When F6 Fe2 Na1 (space group P42/mnm, No. 136) is calculated with DFT (r2SCAN), the net spin moment is 0.0 Bohr magnetons per atom. When O1 Te1 V1 (space group Pmn21, No. 31) (in the TaOTe lattice) is calculated with DFT (r2SCAN), the net spin moment is 0.4 Bohr magnetons per atom. When Fe2 Ga1 N1 (space group P21, No. 4) (+3% (010) biaxial strain, out-of-plane dimension fixed) is calculated with DFT-PBEsol, the net spin moment is 0.5 Bohr magnetons per atom. When Sr5Co2MnO10 (space group Cm) is calculated with DFT (r2SCAN), the net spin moment is 0.6 Bohr magnetons per atom. When Fe1 Ni3 Pd3 Ti1 (space group P-4m2, No. 115) (in the MnFePd3Ni3 lattice) is calculated with DFT-PBEsol, the net spin moment is 0.6 Bohr magnetons per atom. When Pt1 Si1 Ti1 (space group F-43m, No. 216) is calculated with DFT-PBEsol, the net spin moment is 0.1 Bohr magnetons per atom. When CoPdSi (space group P-62m) (spins alternating (0001) planes) is calculated with DFT (r2SCAN), the net spin moment is 0.0 Bohr magnetons per atom. When Re2Co3B3C2 (space group Imm2) is calculated with DFT-PBE, the net spin moment is 0.0 Bohr magnetons per atom. We ran PW91 on Co1 Fe1 (space group P-6m2, No. 187) (remark: not the ground state) and found that its net spin moment is 2.0 Bohr magnetons per atom. As measured, Co1 Fe1 (ordered CsCl type, Pm-3m) has a saturation moment per atom of 2.5 μB (298 K, atomically ordered, approximate value). When Al1 Mn1 Y1 (space group P4/nmm, No. 129) is calculated with DFT-PBEsol, the net spin moment is 0.8 Bohr magnetons per atom. We ran HSEsol on Cl1 Mn2 N1 (space group R-3m, No. 166) (remark: not the ground state) and found that its net spin moment is 2.3 Bohr magnetons per atom. When Mn1 Ni1 P1 (space group P-62m, No. 189) is calculated with DFT (LDA), the net spin moment is 0.7 Bohr magnetons per atom. When lithium niobate-type TiFeO3 (biaxially strained by +1% in the (0001) plane) is calculated with mBJ, the net spin moment is 0.0 Bohr magnetons per atom. We ran PW91 on FeGa2Te4 (space group P-42m) and found that its net spin moment is 0.0 Bohr magnetons per atom. When Cs1 Fe1 S2 (space group Immm, No. 71) is calculated with DFT-PBE (remark: doubtful: it relaxed to a cell whose proportions differ from the given one's by over 8%), the net spin moment is 0.0 Bohr magnetons per atom. We ran DFT-PBE on B4 Co1 Fe1 Ni2 (space group Pmm2, No. 25) (strained +3% in shear between [100] and [010]) and found that its net spin moment is 0.2 Bohr magnetons per atom. When Mn3S4 (space group Fd-3m) is calculated with DFT-PBE, the net spin moment is 0.4 Bohr magnetons per atom. We ran DFT-PBEsol on Ag1 Co1 Cu2 (space group R-3m, No. 166) and found that its net spin moment is 0.4 Bohr magnetons per atom. We ran DFT (r2SCAN) on Co1 Cu1 (space group Cm, No. 8) and found that its net spin moment is 0.9 Bohr magnetons per atom. We ran DFT (r2SCAN) on La1 Mn1 O7 Si2 (space group Cmme, No. 67) and found that its net spin moment is 0.0 Bohr magnetons per atom. We ran PW91 on Fe1 H1 O2 (space group C2/c, No. 15) and found that its net spin moment is 0.0 Bohr magnetons per atom. We ran PW91 on MnCoPd3Ni3 (space group P-4m2) (+3% biaxial strain in the (100) plane, other dimensions held) and found that its net spin moment is 1.1 Bohr magnetons per atom. When Fe1 Li1 O4 Sn1 (space group I-4m2, No. 119) is calculated with DFT-PBE, the net spin moment is 0.0 Bohr magnetons per atom. We ran DFT-PBEsol on Ag1 Cu1 Mn2 Sb2 (space group P-4m2, No. 115) (biaxially strained by +1.5% in the (001) plane) and found that its net spin moment is 0.0 Bohr magnetons per atom. We ran DFT-PBEsol on rhombohedral FeF3 (space group R-3c) (+3.38% shear strain between [11-20] and [1-100]) and found that its net spin moment is 0.0 Bohr magnetons per atom. When Al1 O3 Pr1 (space group R-3c, No. 167) is calculated with r²SCAN+rVV10, the net spin moment is 0.4 Bohr magnetons per atom. We ran DFT-PBEsol on Co1 Mo1 Ni2 (space group F-43m, No. 216) (remark: doubtful) and found that its net spin moment is 0.1 Bohr magnetons per atom. When Co2 Ni1 Ti1 (space group P4/mmm, No. 123) (in the FeCo2Ni lattice) is calculated with LAK (remark: doubtful), the net spin moment is 0.4 Bohr magnetons per atom. When C1 V1 (space group P-6m2, No. 187) (biaxially strained by -1% in the (0001) plane) is calculated with DFT (r2SCAN), the net spin moment is 0.4 Bohr magnetons per atom. When Co2 Ir1 Ni1 (space group Pmmm, No. 47) (strained +1.2% in shear between [010] and [001]) is calculated with DFT-PBE (remark: not the ground state), the net spin moment is 1.0 Bohr magnetons per atom. We ran revPBE on Br3 Cs1 Ti1 (space group P63/mmc, No. 194) (+1% [1-100] uniaxial strain) and found that its net spin moment is 0.3 Bohr magnetons per atom. We ran DFT-PBE on Bi1 Fe2 La1 O6 (space group P4/mmm, No. 123) and found that its net spin moment is 0.6 Bohr magnetons per atom.